Computed values

r2SCAN+rVV10 run on Sr3SbBO3 (P63/mmc), (10-13) surface (remark: may be polar) finished: surface energy = 1.02 J/m2
DFT-r2SCAN run on Mn3 Sn2 (2 0 1) (Pnma, no. 62) finished: surface energy = 1.04 J/m2
DFT-r2SCAN run on Ba6 Cd2 Zn1 (1 5 3) (Fmmm, no. 69) finished: surface energy = 0.41 J/m2
r2SCAN+rVV10 run on tetragonal TlSe (1 1 0) finished: surface energy = 0.33 J/m2
DFT-r2SCAN run on B2 C2 Er1 (1 0 1) (P4/mbm, no. 127) finished: surface energy = 1.97 J/m2
DFT-r2SCAN run on Mg4 Se5 Zn1 (1 0 -3) (P2_1, no. 4) finished: surface energy = 0.47 J/m2
DFT-r2SCAN run on C3 Si1 V4 (10-12) (P6_3/mmc, no. 194) finished: surface energy = 1.95 J/m2
DFT-r2SCAN run on Mg1 O1 Sc2 (10-11) (R-3m, no. 166) finished: surface energy = 1.27 J/m2
r2SCAN+rVV10 run on NbI4 (Cmc21), (001) surface finished: surface energy = 0.14 J/m2
r2SCAN+rVV10 run on O4 Sn1 Sr2 (0 0 1) (Cmce, no. 64) finished: surface energy = 1.23 J/m2
r2SCAN+rVV10 run on Zr3SnO8 (I-42m), (103) surface finished: surface energy = 1.89 J/m2
DFT-r2SCAN run on B2 Ba1 O8 Si2 (0 0 1) (Pnma, no. 62) finished: surface energy = 0.88 J/m2
DFT-r2SCAN run on ZrNi4As2 (P42/mnm), (201) surface finished: surface energy = 1.63 J/m2
DFT-r2SCAN run on kesterite Ag2ZnSiS4 (1 0 1) finished: surface energy = 0.43 J/m2
DFT-r2SCAN run on Ge2 Rh1 Y1 (1 0 3) (Immm, no. 71) finished: surface energy = 1.23 J/m2
r2SCAN+rVV10 run on GdTiO3 (Pnma), (301) surface finished: surface energy = 1.73 J/m2